Simulation summary

[r2SCAN+rVV10] monoclinic CaMnS2 (space group C2/c): theoretical minimum vertical gap between the valence and conduction bands = 2.38 eV
[r2SCAN+rVV10] GeS4 (space group I41/amd): theoretical minimum vertical gap between the valence and conduction bands = 0.78 eV
[r2SCAN+U] Fe3V2O8 (space group Cmce): theoretical minimum vertical gap between the valence and conduction bands = 1.54 eV
[r2SCAN+rVV10] orthorhombic RuO(NO3)2 (space group Cmcm): theoretical minimum vertical gap between the valence and conduction bands = 0.56 eV
[hybrid DFT (HSE06)] hexagonal SrCO3 (space group P62): theoretical minimum vertical gap between the valence and conduction bands = 5.50 eV, theoretical band-gap energy (incl. SOC) = 5.49 eV
[r2SCAN+U+rVV10] monoclinic TiSbCO5 (space group P21/c): theoretical minimum vertical gap between the valence and conduction bands = 2.63 eV
[HSEsol] orthorhombic K2CuNbSe4 (space group Fddd): theoretical minimum vertical gap between the valence and conduction bands = 2.70 eV, theoretical band-gap energy (incl. SOC) = 2.50 eV, density = 4.00 g/cc, E_hull (compound itself excluded from the hull) = -6 meV per atom
[hybrid DFT (HSE06)] CuFeO2 (space group Pna21): theoretical minimum vertical gap between the valence and conduction bands = 2.08 eV, density = 5.25 g/cc, E_hull (compound itself excluded from the hull) = 100 meV per atom; vs expt.: CuFeO2 (delafossite, R-3m): density 5.41 g/cm³
[r2SCAN+rVV10] monoclinic RhVS4 (space group Pc): theoretical minimum vertical gap between the valence and conduction bands = 0.62 eV
[hybrid DFT (HSE06)] Ca2ZnO3 (space group Cmc21): theoretical minimum vertical gap between the valence and conduction bands = 4.20 eV
[r2SCAN+rVV10] tetragonal Mg4SnO5 (space group I4): theoretical minimum vertical gap between the valence and conduction bands = 3.19 eV
[r2SCAN+rVV10] C5H4 (space group P1): theoretical minimum vertical gap between the valence and conduction bands = 0.76 eV
[hybrid DFT (HSE06)] Mn2Si3O8 (space group P-4): theoretical minimum vertical gap between the valence and conduction bands = 2.39 eV
[hybrid DFT (HSE06)] tetragonal Rb2SrTc2O5F2 (space group I4/mmm): theoretical minimum vertical gap between the valence and conduction bands = 2.86 eV
[HSE06+D3] monoclinic Nb2MoO7 (space group C2/c): theoretical minimum vertical gap between the valence and conduction bands = 1.08 eV, density = 5.68 g/cc
[hybrid DFT (HSE06)] ZnWO3 (space group Fddd): theoretical minimum vertical gap between the valence and conduction bands = 1.68 eV, density = 8.46 g/cc, E_hull (compound itself excluded from the hull) = 95 meV per atom